{"compound": "the reaction CH2CHCHCH2* + O* → CH2CHCCH2* + OH* on Ru(10-15)", "method": "harmonic transition-state theory on rev-vdW-DF2", "remark": "this method missed its lab check on barriers", "log10 of the forward rate constant in s⁻¹ (200 °C, per site at unit coverages)": -6.9, "log10 of the forward rate constant in s⁻¹ (300 °C, per site at unit coverages)": -3.5, "log10 of the forward rate constant in s⁻¹ (400 °C, per site at unit coverages)": -1.0, "log10 of the backward rate constant in s⁻¹ (300 °C, per site at unit coverages)": 1.9}